Computed values

[HSE06] ordered In0.125Ga0.875N (Cm, No. 8): density-of-states mass of the holes in HSE06 = 2.03 mₑ, complexity factor of the holes in HSE06 = 1.4, hole mass in HSE06, in the lightest direction = 1.45 mₑ, hole mass in HSE06, in the heaviest direction = 2.05 mₑ, least vertical distance from the holes' band to the next, near its edge, in HSE06 = 0.01 eV, assured complexity factor of the holes in HSE06 = 1.4
[HSE06, of the electrons alone, at long wavelengths] strontium copper oxide Sr4Cu2O7 (P2_1/c, No. 14): birefringence = 0.078, refractive index = 2.181
[r²SCAN+U] CuGaO3 (R-3): shear modulus = 101 GPa, Young's modulus = 261 GPa
[r2SCAN] YAu2Si2 (I4/mmm): formation energy = -0.6 eV per atom
[r2SCAN] vanadium sulfide VS (P6_3/mmc, No. 194): largest atomic moment = 2.22 μB, magnetisation = 0.00 T, lead of parallel spins over the best other order = -352 meV per magnetic atom
[r²SCAN+U] VWO4 (C2/m): net magnetic moment = 0.0 μB per atom
[HSE06] Rb3CuO2 (P21/c): net magnetic moment = 0.0 μB per atom
[r2SCAN] hafnium aluminum carbide Hf3AlC (Cmcm, No. 63): ratio of the second-greatest to the greatest of the three principal plasma energies = 0.58, share of sunlight that a flat surface absorbs = 50 %, transmittance of daylight through a film 10 nm thick = 28 %, plasmonic quality −ε1/ε2 at 633 nm = 0.00, reflectance at 633 nm = 48 %, contrast of the reflectance between polarisations at 633 nm = 7 points
[r2SCAN] lanthanum cobalt chloride La2Co2Cl (P-6m2, No. 187): ratio of the second-greatest to the greatest of the three principal plasma energies = 1, share of sunlight that a flat surface absorbs = 54 %, transmittance of daylight through a film 200 nm thick = 0.00 %, plasmonic quality −ε1/ε2 at 555 nm = 0.00, reflectance at 555 nm = 48 %, contrast of the reflectance between polarisations at 555 nm = 24 points
[r2SCAN] Mg2Na3SbS6 (C2/m, No. 12): calculated band gap = 1.4 eV
[r2SCAN] Na3TeF (Pm-3m, No. 221): electronic permittivity by r2SCAN = 3.70
[r2SCAN] sodium beryllium arsenide NaBeAs (P6_3/mmc, No. 194): net magnetic moment = 0.0 μB per atom